First-principles data

Task: estimate the HISS result for a Si dangling bond (Si_3≡Si•) with added Cl near the Al2O3/Si(001) interface (0.6 Å into the Si from interface 2, the lower (001) face of Si against Al2O3) (remark: one site in one model; the site was built around H, so may be tight; a lower structure may be missing; not checked against measurements).
Answer: passivation reaction energy referenced to molecular Cl2 (EF at Si mid-gap, negative = exothermic) -2.88 eV and HCl passivation energy E_pass with 1/2 H2 evolved (EF = Ev + Eg/2 of Si, exothermic if negative) -1.86 eV

Q: What does DFT-HSE06 give for V_N + Cl near the Al2O3/Al0.25Ga0.75N(0001) interface (1.5 Å into the Al0.25Ga0.75N from interface 1, the Ga face, (0001), of Al0.25Ga0.75N against Al2O3) (remark: one site in one model; the defect moves or rebonds away from this site; not checked against measurements)?
A: The ΔE_rxn for passivation at EF = (EC + EV)/2 of Al0.25Ga0.75N (molecular Cl2 reservoir, negative = exothermic) is -0.61 eV and the reaction energy for defect + HCl → passivated defect + 1/2 H2 (negative if exothermic), Fermi level at midgap of Al0.25Ga0.75N is 0.37 eV.

Q: What does DFT-HSE06 give for V_O + Cl near the Al2SiO5/GaN(0001) interface (0.8 Å into the amorphous Al2SiO5 from interface 1, the Ga face, (0001), of GaN against Al2SiO5) (remark: one site in one model; a lower structure may be missing; not checked against measurements)?
A: The ΔE_rxn for passivation at EF = (EC + EV)/2 of GaN (molecular Cl2 reservoir, negative = exothermic) is -1.32 eV and the reaction energy for defect + HCl → passivated defect + 1/2 H2 (negative if exothermic), Fermi level at midgap of GaN is -0.34 eV.

Q: What does HISS give for a Si dangling bond (backed by three C) with added Cl near the interface of Al2O3 on 4H-SiC(0001) (0.9 Å into the 4H-SiC from interface 1, the Si face, (0001), of 4H-SiC against Al2O3) (remark: one site in one model; the site was built around H, so may be tight; a lower structure may be missing; the passivant also bonds to other atoms; not checked against measurements)?
A: The passivation reaction energy referenced to Cl2 molecules, with the Fermi level at midgap of 4H-SiC (negative = exothermic) is -3.00 eV and the passivation reaction energy (negative if exothermic) from HCl, releasing 1/2 H2, Fermi level at mid-gap of 4H-SiC is -1.98 eV.